We ran r²SCAN on MgNb4C2As [P-6m2, no. 187] (at the lattice parameters of Nb4ZnC2As) and found that its average nearest-neighbour interatomic distance is 2.328 Å and its average Mg-site bond length (6 nearest neighbors) is 2.947 Å. When CrAlF6 [P4/mmm] (spins up-up-down) is calculated with GGA-PBEsol, the average nearest-neighbour interatomic distance is 1.823 Å. When Zn3PbSe2Te2 [Pmm2, no. 25] (at the lattice parameters of CdZn3Se2Te2) is calculated with GGA-PBEsol, the average nearest-neighbour interatomic distance is 2.520 Å and the average Pb-site bond length (4 nearest neighbors) is 2.923 Å. When PtCo2Nb [P4/mmm, no. 123] (at the lattice parameters of VCo2Pt) is calculated with r²SCAN, the average nearest-neighbour interatomic distance is 2.597 Å and the average Nb-site bond length (12 nearest neighbors) is 2.600 Å.